Calculations on S impurity diffusion in bulk bcc-Mo with r2SCAN meta-GGA (remark: this method missed its lab check) yield a substitutional S energy relative to the most stable S site there of 0.00 eV and a relative stability of the S interstitial/interstitialcy (energy above the lowest-energy S state there) of 2.59 eV.